First-principles data

Crystal & Symmetry & System & Method & Result \\
\hline
Ta2O5 & Pmmn & Hf substituting for Ta, 25% Hf & PBEsol & lattice constant a 3.875 Å; lattice constant b 13.15 Å; lattice constant c 3.890 Å; mean distance from the doped site to its 6 nearest neighbours 2.061 Å; change in volume per atom 2.468 % \\
hexagonal Ag3Cd & P6_3/mmc & - & r2SCAN & lattice constant a 5.859 Å; lattice constant c 4.834 Å \\
WSSe & Cm & As substituting for Se (site 4 of 4), 25% As & PBE+D3(BJ) & lattice constant a 25.39 Å; lattice constant b 3.217 Å; lattice constant c 5.544 Å; mean distance from the doped site to its 3 nearest neighbours 2.556 Å; change in volume per atom -0.997 % \\
HfSe2 & P-3m1 & Sc substituting for Hf, under -1.5% of biaxial strain in the (0001) plane, 1 in 9 & PBE+D3(BJ) & lattice constant a 3.660 Å; lattice constant c 6.054 Å; mean distance from the doped site to its 6 nearest neighbours 2.671 Å; change in volume per atom -0.964 % \\
wurtzite cadmium sulfide & - & substitutional Bi impurity at the S site, 1 in every 18 substituted & PBEsol & lattice constant a 4.143 Å; lattice constant c 6.824 Å; mean distance from the doped site to its 4 nearest neighbours 2.798 Å; change in volume per atom 2.211 % \\
TiMo3C2N2 & P-3m1 & - & PBEsol & lattice constant a 2.876 Å; lattice constant c 11.18 Å \\
CSTa2 & - & thin film exposing the (11-20) face, ≈8-Å-thick layer, indices in the ordered crystal's lattice basis & PBEsol & lattice constant a 5.600 Å; lattice constant b 6.238 Å; mean distance to the nearest neighbour 2.234 Å; height between the outermost atoms 6.692 Å \\
trigonal CdO6Zn5 & P3m1 & substitutional In impurity at the Zn site (site 2 of 5), doped with 20% indium & PBE & lattice constant a 3.392 Å; lattice constant c 16.78 Å; mean distance from the doped site to its 4 nearest neighbours 2.177 Å; change in volume per atom 6.323 % \\
hexagonal Mo2NbSe8W & P-6m2 & - & r²SCAN+D3(BJ) & lattice constant a 3.340 Å; lattice constant c 25.90 Å \\
orthorhombic In3Na5O4 & Pmm2 & substitutional Pb impurity at the In site (3-fold site), doped with 16.7% lead & PBE & lattice constant a 3.726 Å; lattice constant b 7.237 Å; lattice constant c 8.586 Å; mean distance from the doped site to its 2 nearest neighbours 2.457 Å; change in volume per atom 2.919 % \\
hexagonal GaInSeTe & P-6m2 & substitutional S impurity at the Te site, 1 in every 8 substituted & PBE+D3(BJ) & lattice constant a 4.028 Å; lattice constant c 16.47 Å; mean distance from the doped site to its 3 nearest neighbours 2.537 Å; change in volume per atom -1.553 % \\
trigonal ordered WS1.5Se0.5 & P3m1 & - & r²SCAN+D3(BJ) & lattice constant a 3.200 Å; lattice constant c 12.56 Å \\
GaAl4As3Sb2 & R3m & - & r2SCAN & lattice constant a 4.156 Å; lattice constant c 51.04 Å; density 4.214 g/cm³; mean distance to the nearest neighbour 2.501 Å; shortest distance between two atoms 2.455 Å \\
Ga3AlAs4 & Cm & Pb substituting for Ga (site 1 of 3), 1 in 12 & PBE & lattice constant a 15.20 Å; lattice constant b 4.108 Å; lattice constant c 7.109 Å; mean distance from the doped site to its 4 nearest neighbours 2.741 Å; change in volume per atom 2.713 % \\
trigonal LiNiOS & P3m1 & - & PBEsol & lattice constant a 3.005 Å; lattice constant c 5.665 Å; density 4.261 g/cm³; mean distance to the nearest neighbour 2.101 Å; shortest distance between two atoms 2.074 Å \\
zinc blende aluminum phosphide & - & substitutional Cd impurity at the Al site, 1 in every 16 substituted & PBEsol & lattice constant a 5.491 Å; mean distance from the doped site to its 4 nearest neighbours 2.509 Å; change in volume per atom 1.111 % \\
TaRu3 & Pm-3m & V substituting for Ta, 1 in 8 & r2SCAN & lattice constant a 3.866 Å; mean distance from the doped site to its 12 nearest neighbours 2.679 Å; change in volume per atom -0.859 % \\
HfZrH4 & Imma & Ti substituting for Zr (site 2 of 2), 1 in 4 & r2SCAN & lattice constant a 6.410 Å; lattice constant b 10.12 Å; lattice constant c 6.415 Å; mean distance from the doped site to its 8 nearest neighbours 1.980 Å; change in volume per atom -2.644 % \\
orthorhombic Se4SnTi & Imma & - & PBEsol & lattice constant a 7.013 Å; lattice constant b 7.681 Å; lattice constant c 10.73 Å; density 5.544 g/cm³; mean distance to the nearest neighbour 2.584 Å; shortest distance between two atoms 2.548 Å \\
hexagonal ordered Mg0.5Zn0.5O & P-6m2 & - & PBE & lattice constant a 3.511 Å; lattice constant c 4.346 Å; density 4.356 g/cm³; mean distance to the nearest neighbour 2.027 Å; shortest distance between two atoms 2.027 Å \\
rhombohedral Al4CuIr & R-3m & substitutional Fe impurity at the Ir site, 1 in every 4 substituted & PBE & lattice constant a 4.113 Å; lattice constant c 20.27 Å; mean distance from the doped site to its 8 nearest neighbours 2.449 Å; change in volume per atom -1.289 % \\
trigonal HgSSeZn & P3m1 & - & PBE & lattice constant a 4.098 Å; lattice constant c 6.897 Å; density 6.240 g/cm³; mean distance to the nearest neighbour 2.486 Å; mean distance from S to its 4 nearest neighbours 2.481 Å \\
tetragonal Al4CuRh & I422 & - & PBEsol & lattice constant a 5.977 Å; lattice constant c 4.997 Å \\
tetragonal GeSi3TaW & P4mm & - & PBEsol & lattice constant a 3.249 Å; lattice constant c 8.088 Å; density 10.15 g/cm³; mean distance to the nearest neighbour 2.633 Å; mean distance from Ta to its 10 nearest neighbours 2.696 Å \\